According to rVV10, GeSc4Te7 (P-3m1) has a volume per atom of 30 Å³/atom.